Calculated properties

compound & space group & case & method & remark & heat of solution of bulk lithium at the Pd-rich limit [eV] & heat of solution of bulk lithium at the Si-rich limit [eV] \\
\hline
palladium silicide & P-62m, hexagonal & substitutional Li impurity at the Si site, lowest-energy inequivalent site, rich limits bounded by the elemental phases or spontaneous vacancy formation, competing compounds not considered & RPBE on r2SCAN geometries & not checked against measurements & -1.47 & 0.52 \\